First-principles data

HSE06 run on HfO2 (space group Pca21), Re on Hf's site finished: distance from the Re atom to its nearest neighbour, O (charge -3) = 2.06 Å, displacement of the Re atom from the lattice site (charge -3) = 0.71 Å
r2SCAN run on GaInZnO₄ (space group R3m, #160), rhenium at the gallium position finished: distance from the Re atom to its nearest neighbour, O (charge +1) = 1.93 Å, displacement of the Re atom from the lattice site (charge +1) = 0.18 Å, distance from the Re atom to its nearest neighbour, O (charge 0) = 2.00 Å, displacement of the Re atom from the lattice site (charge 0) = 0.27 Å